Calculated properties

We ran r2SCAN on Re on Y's site in orthorhombic YF3 (space group Pnma) (remark: this charge state isn't settled) and found that its distance between Re and its nearest neighbor F in the -4 charge state is 2.10 Å and its magnitude of the Re displacement from its lattice site for defect charge -4 is 1.26 Å.